Calculated properties

* Ni9MgGe2AsO16 (space group #166): r2SCAN+U (remark: the magnetic order is undecided) largest atomic magnetic moment 1.64 Bohr magnetons, magnetisation μ_0M 0.24 T, magnitude of the spin polarisation of the Fermi-level density of states 3 %, energetic preference for ferromagnetism over the lowest-lying alternative ordering -28 meV per magnetic atom
* ordered In0.75GaAl0.25Se3S2 (space group #1): r2SCAN+rVV10 mean atomic volume 25 Å3/atom
* Sc3Te2Se (space group #139): r2SCAN+rVV10 mean atomic volume 24 Å3/atom
* ZnNb2Zr2 (space group #139), spin-orbit: if heavy: r²SCAN ω_log (r2SCAN, with any SOC correction) 14.7 meV, clean-limit London penetration depth (r2SCAN, with any spin-orbit correction) 58 nm, intrinsic coherence length ξ_0 (r²SCAN, SOC-corrected where applicable) 25 nm, superconducting gap variation across the Fermi surface (r2SCAN, SOC-corrected where applicable) 38 %, product λ⟨ω²⟩ of EPC constant and mean square phonon frequency in r2SCAN, with any SOC correction 282 meV², depairing critical current density in the clean limit 120 MA/cm²
* TiCuO3 (space group #2), gap: own, wavelength: 193, period: 100, width: 30, height: 150: Meep, on r2SCAN+U wire-grid PER at 193 nm 36.3 dB, pass-axis transmittance of the wire grid at 193 nm 26 %
* alpha-GaO2H: DD-r2SCANH with spin-orbit coupling DD-r2SCANH minimum direct gap minus fundamental gap 0.00 eV
* BeMgGeSiN4 (space group #7): DD-r2SCANH with spin-orbit coupling calculated bandgap energy 6.2 eV
* Rh7Cr12AlO48 (space group #146), gap: HSE06, wavelength: 589, thickness: 30: r2SCAN+U with independent particles and HSE06's gap difference in optical absorption threshold between polarizations 0.00 eV, absorption coefficient at 589 nm 0.00 per μm, maximum theoretical power conversion efficiency (PCE) of a solar absorber layer 30 nm thick 11.5 %, ion-clamped dielectric constant within the independent-particle approximation (IPA) 6.70
* PdO2 (space group P-3m1), carriers: holes: a model fitted to full electron-phonon transport (PBEsol, on bands fitted to HSE06's) highest direction-averaged hole power factor (PF), modeled by a fit to full matrix elements 75 μW/(cm K²)
* V4Ta2O9 (space group #165): r2SCAN+U calculated Kane energy at the minimum direct band gap 0.00 eV, calculated blueshift of the optical absorption onset from the electronic band gap 0.05 eV, 589 nm birefringence 0.072, RI at 589 nm 3.06
* LaCd2ZnP3 (space group Cmcm), temperature: 300: r2SCAN+rVV10 highest principal lattice thermal conductivity (LTC) at 300 K from an r2SCAN phonon BTE calculation 7.29 W m-1 K-1, average lattice thermal conductivity κ_L at 300 K without isotope scattering (Boltzmann transport equation, r2SCAN) 5.37 W m-1 K-1, τ_4ph⁻¹/τ_tot⁻¹ for heat-carrying modes (r2SCAN-BTE, T = 300 K) 8.0 %, r2SCAN BTE mean free path Λ_50 at 50% thermal conductivity accumulation at 300 K 27.7 nm, κ_lat along the a axis at 300 K from the phonon Boltzmann equation in r2SCAN 7.29 W m-1 K-1, lattice thermal cond. κ_latt ∥ b (T = 300 K, r2SCAN, Boltzmann eq.) 6.87 W m-1 K-1
* LiGe (space group #123): r2SCAN, for the best-conducting or the mean polarisation lowest plasmon resonance energy (max-conductivity or avg. polarization) 15.24 eV
* MgGeSb2 (space group I-42d): HSE calculated bandgap energy 1.0 eV
* MoIn2LiF6 (space group #225): r2SCAN+U (remark: the magnetic order is undecided) largest atomic magnetic moment 1.75 Bohr magnetons, magnetisation μ_0M 0.24 T, energetic preference for ferromagnetism over the lowest-lying alternative ordering 0.0 meV per magnetic atom
* MgAlTi6N8 (space group Fm-3m): GGA-PBEsol mean atomic volume 9 Å3/atom
* Sn2AgSb3(0 0 1) slab (space group #9): r2SCAN+rVV10 surface energy σ 0.5 J/m^2